DFT results

monoclinic Pb3Se2Te (#12), C2/m configuration
functional: PET-OMat-S (machine-learned potential)
relative energy vs. C2/c ordering: -2.773 meV per atom

monoclinic Ta3WC4 (tantalum tungsten carbide) (#10)
functional: r2SCAN meta-GGA
remark: doubtful: it includes the strain energy of another functional's geometry
relative energy vs. C2/c ordering: 3.011 meV per atom

triclinic LiAuS2 (lithium gold sulfide) (#1)
functional: DFT (PBEsol)
remark: doubtful: it includes the strain energy of another functional's geometry
relative energy vs. C2/c ordering: 35.74 meV per atom

orthorhombic Li2HfO3 (lithium hafnium oxide) (#71)
functional: DFT (PBEsol)
relative energy vs. C2/c ordering: 10.03 meV per atom

monoclinic Ti3CN2 (#12), C2/m configuration
functional: DFT-LDA
remark: doubtful: it includes the strain energy of another functional's geometry
relative energy vs. C2/c ordering: 1.566 meV per atom